Calculated properties

silicon, F at an interstitial site adjacent to O at an interstitial site, total magnetization (μB): 0 for q = +1, 1 for q = 0 by DD-r2SCAN (remark: one charge is never the lowest (negative U); such values missed their lab check) -> E_rel (q = +1, from the q = 0 geometry) 0.55 eV, Huang–Rhys factor for lattice relaxation after the charge-state change 0 → +1, evaluated in charge state +1 13, effective harmonic phonon energy of the q = +1 potential energy curve in the +1/0 configuration coordinate diagram 41 meV, effective harmonic phonon energy of the q = 0 potential energy curve in the +1/0 configuration coordinate diagram 21 meV, PL FWHM (0 K, hole capture, initial charge 0) 0.20 eV
reaction Ir(C2H4)2(Cp)* → Ir(cyclo[CCHCHCHCH])(C2H4)2* + H* on Ir(111) precovered with 5.6 CO per nm², simulation cell of 1.61 nm² in the surface plane by harmonic transition-state theory on rev-vdW-DF2 (remark: this method missed its lab check on clean surfaces' barriers; may be too fast, as any rise to the separated fragments isn't counted) -> log10(kf/s⁻¹) at 200 °C 10.2, log10(kf/s⁻¹) at 300 °C 10.7, log10(kf/s⁻¹) at 400 °C 11.1
orthorhombic iridium monosilicide in Pnma, no. 62, Zn-for-Si substitution by r²SCAN -> Zn Bader charge 0.50 e, atomic magnetic moment of zinc 0 Bohr magnetons, Ω_rel 1.7 Å^3, d_min(Zn-Ir) 2.52 Å, d_min(Zn-Si) 2.70 Å
SiH₂Cl₂* → SiH₂Cl* + Cl* on Si-terminated C54-TiSi₂(111) with 5.9 I/nm² preadsorbed, simulation cell of 1.36 nm² in the surface plane by harmonic transition-state theory on r2SCAN+rVV10//rev-vdW-DF2 (remark: the same calculation in rev-vdW-DF2 missed its lab check on clean surfaces' barriers; the surface itself rearranges; the layer rearranges into a lower form than its reference; the layer has a lower arrangement that the search missed; counts from the reactant's rearranged layer; the saddle is mainly another motion than the bond's breaking) -> log10(kf/s⁻¹) at 200 °C -3.1, log10(kf/s⁻¹) at 300 °C -0.6, log10(kf/s⁻¹) at 400 °C 1.1
amorphous InGaO_x (In/Ga = 2/1), O atom (neighbours In at 2.07 Å (which has 5 O), In at 2.15 Å (6 O), In at 2.33 Å (7 O), In at 2.38 Å (7 O); 3.71 Å from the defect) at an O vacancy holding one H (charge 0; as H on metal; the missing O was bonded to 2 In and 2 Ga; nearest metals In at 1.8 Å, Ga at 2.1 Å, In at 2.5 Å, Ga at 2.9 Å and In at 3.0 Å) by r²SCAN (remark: a learned potential made the glass; it may ionize in a larger cell; this form is never the stable one in HSE06) -> atomic s spin population ρs in the PAW sphere 0.003 electrons, np↑ − np↓ within the atomic PAW sphere 0.045 electrons
gaseous YCl3(CO), name: carbonyltrichloroyttrium by binary-encounter-Bethe (BEB) theory on G0W0 levels//ωB97X-D3(BJ) (remark: not checked against measurements) -> 100 eV total electron ionisation (EI) cross-section 16.7 Å², 200 eV total electron ionisation (EI) cross-section 13.0 Å², 500 eV total electron ionisation (EI) cross-section 7.57 Å², 1000 eV total electron ionisation (EI) cross-section 4.57 Å²
Ru(0001) with one hcp-bound O atom per four top-layer Ru atoms (2×2 periodicity), C atom (bonded to 2 H and 2 C; one of 2 alike) of intact adsorbed BuNH2, surface concentration Γ = 0.99 nm⁻² by RPBE ΔSCF on r2SCAN+rVV10 geometries (remark: not checked against measurements; the hole is probably overscreened in this small cell) -> core-level C 1s binding-energy shift (relative to C bonded to 2 H and 2 C in gaseous BuNH2, a mean over 2 such atoms, after adding the adsorbate-free surface's work function) -0.45 eV
aqueous oxidation of the Ge-Si bond of Ge(OH)2-Si on an edge of a ten-atom cage cut from silicon and capped with H, as on a (100) face, with Si elsewhere (a cluster model of SiGe) by HO2⁻, 3 extra explicit H2O, [etchant] = 1 M, multistep oxidation pathway by B3LYP-D4/C-PCM (remark: this method missed its lab check; ωB97M-V's barriers for Ge and SiGe are far above those from measured etch rates) -> Gibbs free energy at 25 °C of the upper point relative to the lower point (points taken from the ωB97M-V barrier) 14.5 kJ mol⁻¹
isolated slab with 8 metal-atom layers built from bulk non-polar Pbcn Hf₀.₅Zr₀.₅O₂ in the (101) orientation, 2 H₂O adsorbed on each side of the slab per 41 Å² cell, Hf and Zr on alternating planes, indexed to a 4.9 × 5.7 × 5.2 Å bulk cell by r2SCAN+rVV10 (remark: not checked against measurements; it may have no barrier to the lower form; sensitive to the arrangement of H; only metastable) -> avg. bond length (cation layer no. 1 from the higher-vacuum-level surface) 2.075 Å, avg. bond length (cation layer no. 2 from the higher-vacuum-level surface) 2.117 Å, avg. bond length (cation layer no. 3 from the higher-vacuum-level surface) 2.090 Å, avg. bond length (cation layer no. 4 from the higher-vacuum-level surface) 2.089 Å, avg. bond length (cation layer no. 5 from the higher-vacuum-level surface) 2.090 Å, avg. bond length (cation layer no. 6 from the higher-vacuum-level surface) 2.090 Å
Ag substituted at the Nb position in non-crystalline Ni₆₀Nb₄₀, site-averaged by r²SCAN (remark: this method missed its lab check; a learned potential made the glass; only 2 sites gave a value; sites were chosen for an easy hop of the host's atom) -> Q − Q_self for the vacancy hop, with Nb as the self-diffusing atom (barrier difference less binding) -0.05 eV
α-alumina, F-for-O substitution adjacent to a Zr-for-Al substitution, charge +1, spin 1/2, about C1 symmetry, nucleus: Al with 5 O at 1.76 to 2.00 Å, 2.9 Å from the atom with the most spin by HSE06 (remark: the isotropic part lacks core polarization) -> isotropic component of the aluminum-27 hyperfine interaction 11.9 MHz, axial part b of the aluminum-27 hyperfine interaction (A∥ = A_iso + 2b) 3.88 MHz
cubic tungsten in Pm-3n, no. 223, substitutional Zr dopant, most stable of the symmetry-inequivalent sites by optB86b-vdW on r2SCAN geometries (remark: not checked against measurements) -> Zr defect formation energy (reference: elemental bulk Zr) 0.30 eV
slab model of the orthorhombic Pca21 ZrO₂ (101) surface (free-standing, 8 cation layers), c-axis polarization, 37 Å² cell, 2 H₂O added to each surface, 1 H⁺ relocated from the positively poled to the negatively poled surface by LDA on r2SCAN+rVV10 geometries (remark: not checked against measurements; the bare film is only metastable) -> cumulative H₂O adsorption energy per cell on the initially bare film (negative if energetically favoured) -8.762 eV
N on O's site near the interface of amorphous Al2O3 on amorphous In3GaZn2O8, 6.9 Å into the amorphous In3GaZn2O8 from interface 1, at a site bonded to 1 Ga + 1 In + 2 Zn by HSE06 (remark: one site in one model; the glass itself may hold the carrier; includes a wider rearrangement of the stack; not converged with the cell's size; this method missed its lab check; includes rebonding) -> configuration-coordinate difference ΔQ between the +5 and +3 charge states 21.7 amu^½ Å
low-density a-InGaZnO₄ (ρ = 5.53 g/cm³), O atom (neighbours Ga at 1.83 Å (which has 4 O), Zn at 1.98 Å (4 O), Zn at 1.99 Å (4 O), In at 2.35 Å (6 O); 3.59 Å from the defect) at an O vacancy holding one H (charge 0; as H on metal; the missing O was bonded to 1 Ga and 2 Zn; nearest metals Zn at 1.6 Å, Zn at 1.8 Å, Ga at 2.2 Å, Zn at 3.3 Å and Ga at 3.3 Å) by LAK on r2SCAN geometries (remark: a learned potential made the glass; this form is never the stable one in HSE06) -> atomic s spin population ρs in the PAW sphere 0.005 electrons, np↑ − np↓ within the atomic PAW sphere 0.041 electrons
amorphous indium gallium zinc oxide with an atomic ratio of In:Ga:Zn = 3:2:1, O atom (bonded to 2 In and 1 Ga; 2.56 Å from the defect) at an O vacancy holding two H (charge 0; as two H on metals; the missing O was bonded to 2 In and 1 Ga; nearest metals Ga at 2.0 Å, In at 2.0 Å, In at 2.2 Å, Ga at 3.2 Å and Ga at 3.4 Å) by LAK on r2SCAN geometries (remark: such values missed their lab check; a learned potential made the glass) -> C_Q (e²qQ/h) of ¹⁷O 4.22 MHz
gallium nitride, Ge-for-Ga substitution adjacent to an In-for-Ga substitution, charge +1, atom: Ge with 4 N at 1.86 to 1.89 Å, part of the defect by r2SCAN ΔSCF (remark: such values missed their lab check) -> Ge 2p core-level shift with respect to Ge_Ga in the +1 charge state -0.05 eV, initial-state component of the Ge 2p XPS chemical shift, referenced to germanium substituting for gallium in the +1 charge state -0.05 eV, Ge 2p XPS shift due to final-state effects (referenced to germanium substituting for gallium in the +1 charge state) 0.00 eV
gas-phase abstraction channel Co(tmeda)Cl₂ + OH → Co(CH₃N(CH₂)CH₂CH₂N(CH₃)CH₃)Cl₂ + H₂O, tmeda: tetramethylethylenediamine by ωB97M-V//ωB97X-D3(BJ) (remark: spin-contaminated) -> Eckart tunneling coefficient of the highest-lying transition state at 100 °C 1, Eckart tunneling coefficient of the highest-lying transition state at 200 °C 1, Eckart tunneling coefficient of the highest-lying transition state at 300 °C 1, Eckart tunneling coefficient of the highest-lying transition state at 400 °C 1
interstitial H near the interface of nitrided SiO2 on Si(110), 5.1 Å into amorphous SiO₂ from interface 2, bonded to 1 O at charge +1 and to 1 Si at charge -1, EF at the Si VBM, H₂ molecule reference by r²SCAN (remark: one site in one model; not checked against measurements) -> E_f (q = 0) 2.26 eV
supported Pd_2 cluster on a single layer of MoTe₂, most favorable lying-down configuration by r2SCAN+rVV10 -> smallest Pd-Pd separation within the cluster 2.62 Å, minimum distance to surface Te atoms 2.50 Å, net Bader charge of the cluster -0.30 e, ms of the cluster (Hirshfeld, net) 0.0 Bohr magnetons, adhesion energy relative to the free cluster frozen in its supported geometry (positive = bound) 4.09 eV
yttrium aluminum garnet (YAG), Ni-for-Y substitution by r2SCAN with HSE06 band edges (remark: less sure for a partly filled d or f shell; the host's gap may be too narrow; this method missed its lab check) -> (0/+) CTL above the VBM 1.11 eV, donor ionization energy (0/+) 5.15 eV, acceptor ionization energy (-/0) 1.81 eV, (-/0) CTL below the CBM 4.44 eV, (2-/-) CTL above the VBM 5.08 eV, (2-/-) CTL below the CBM 1.17 eV
cubic indium oxide, Sn-for-In substitution adjacent to a missing In atom, In sites: CN = 6 to O, d_avg = 2.18 Å, and CN = 6 to O, d_avg = 2.19 Å, M = 2 μB (q = +2), 1 μB (q = +1) by DD-r2SCAN + one-dimensional multiphonon theory with HSE06 coupling (remark: the host also self-traps holes; from an extrapolated curve; the repulsion is overstated; such values missed their lab check badly, and real capture can be far faster) -> direct non-radiative multiphonon capture cross-section for holes at 300 K, defect initially in charge state +1 4e-20 cm²
first transition state in the aqueous cleavage of the Si-C bond of SiF3-CH2CH2SiH3 (a cluster model of SiC or SiCO) by HF2⁻, 3 further explicit waters, etchant at 1 mol/L, associative path; at this point: Si-F forms by ωB97M-V/SMD//B3LYP-D4 -> Wiberg index of the scissile Si–C bond to the leaving group 0.80, intrinsic atomic orbital (IAO) charge on the Si center 1.97 e, leaving-carbon IAO charge -0.74 e, Wiberg index of the developing Si···F bond 0.18
gas-phase conversion of MoF₅ to Mo(SiCl₃)F₄ via silylation by SiHCl₃ with release of HF by PW6B95-D3(BJ)//ωB97X-D3(BJ) (remark: not checked against measurements) -> enthalpy of reaction at 298 K 70.4 kJ mol⁻¹
saddle point for the gas-phase PtH(CH₃)(CO)₂ + SiH₄ → PtH₂(CO)₂ + SiH₃CH₃ ligand-exchange reaction, reaction step 1 of 2 on the singlet potential energy surface by ωB97X-D3(BJ) -> scissile Pt–C bond distance 2.16 Å, platinum-carbon bond order from Mayer analysis for the bond that the reaction breaks 0.77, scissile Si–H bond distance 1.68 Å, silicon-hydrogen bond order from Mayer analysis for the bond that the reaction breaks 0.64, separation of the platinum and hydrogen atoms between which the reaction forms a bond 1.75 Å, MBO(Pt–H) for the bond formed during the reaction 0.31
monoclinic hafnium oxide, Si-for-Hf substitution adjacent to a Ta-for-Hf substitution, charge 0, spin 1/2, about C1 symmetry, nucleus: O with 1 Si at 1.70 Å and 2 Hf at 2.13 Å, 1.7 Å from the atom with the most spin by DD-PBE0 on HSE06 geometries -> isotropic part of the ¹⁷O hyperfine tensor -28.4 MHz, ¹⁷O dipolar hyperfine coupling T (A∥ = a_iso + 2T) -7.43 MHz, ¹⁷O nuclear quadrupole coupling e²Qq/h 2.54 MHz, spin density integrated over the atom's Voronoi cell 0.043 electrons
(101) surface of α-cristobalite SiO₂ with a single-silanol density of 4.9 nm⁻², Mo atom (in a molecule with no bond to the surface; bonded to 4 N) of intact adsorbed Mo(NMe2)4, surface concentration Γ = 0.61 nm⁻² by PBEsol ΔSCF on r2SCAN+rVV10 geometries (remark: its lab check passed, but had no case like this; its calibration, in a metal, may not carry over; less sure for a transition metal in a compound) -> Mo 3d5/2 binding energy (referenced to the vacuum level of the adsorbate-free surface, calibrated to one measured line) 233.47 eV
interstitial hydrogen close to the interface of amorphous Al₂O₃ with the (001) face of In₂O₃ in the bixbyite structure, d = 4.9 Å from interface 2 into a-Al₂O₃, bonding: 1 O (q = +1), 2 Al (q = -1) by HSE06 (remark: one site in one model; one charge is only metastable; its depth differs with its charge; this method missed its lab check) -> +1/-1 transition level above the VBM of bixbyite In₂O₃ 3.91 eV, transition level below conduction band of bixbyite In2O3 (+1/-1) -1.31 eV, (+1/-1) charge transition level above the VBM of amorphous Al₂O₃ 3.64 eV, energy from the +1/-1 transition level up to the amorphous Al₂O₃ CBM 1.79 eV
anatase TiO2 in I41/amd, Sn on Ti's site by DD-RSH-CAM (remark: a further charge may be stable) -> highest thermodynamically stable charge state 1 e
bare Ta(110), surface Ta atom (bonded to H and 10 Ta, and to 2 C of the adsorbate; 0.1 Å above the adsorbate-free surface's top heavy atom) beside intact adsorbed acetylacetone (enol), coverage 0.81 per nm² by r2SCAN ΔSCF on r2SCAN+rVV10 geometries (remark: its lab check passed, but had no case like this) -> binding energy of the Ta 4f7/2 photoemission line (zero at the Fermi level, calibrated using one measured line) 22.18 eV, ΔBE(Ta 4f7/2) vs. the substrate peak 0.61 eV, Ta 4f7/2 CLS in the initial-state approximation, relative to the substrate peak 0.65 eV, ΔBE_final(Ta 4f7/2) vs. substrate peak -0.04 eV
Ge at the Σ9 (221)[1-10] symmetric tilt grain boundary in fcc Rh, substituting for Rh 1.7 Å from the boundary plane, one solute atom per 0.87 nm² by r²SCAN (remark: this method missed its lab check) -> energy change on moving the solute from a substitutional site in bulk Rh to the segregation site -0.16 eV
t-Hf₀.₅Zr₀.₅O₂:Na (P42/nmc) with 6.25% Na on the cation sublattice and 4.69% charge-compensating V_O on the O sublattice, no applied stress, one SQS realization with cell contents Hf₁₅Zr₁₅Na₂O₆₁ by r²SCAN (remark: the same calculation in r2SCAN+rVV10 missed its lab check; the tetragonal cell is distorted, and is tetragonal only on average) -> energy referenced to the polar Pca21 structure -50.7 meV per formula unit